DFT results

We ran r²SCAN on Ir16LiO48Y7 (Cm) and found that its volume is 12.3 Å³/atom.
We ran LDA on Ir20Y23 (P-3m1) and found that its volume is 20.0 Å³/atom.
We ran r²SCAN on Hg3O12SrTi4 (Im-3) and found that its volume is 11.5 Å³/atom.
When CaLaCoNiAl4 (P21/m) is calculated with r²SCAN, the volume is 18.9 Å³/atom.
We ran r²SCAN+rVV10 on F5K2NbO2 (Cmcm) and found that its volume is 15.3 Å³/atom.
When K40Cu7AsO16Se8 (P1) is calculated with HSEsol, the volume is 26.8 Å³/atom.
We ran r²SCAN+U+rVV10 on NiMo3F20 (P-1) and found that its volume is 13.1 Å³/atom.
When GaPo2Rb (C2/c) is calculated with r²SCAN, the volume is 41.6 Å³/atom.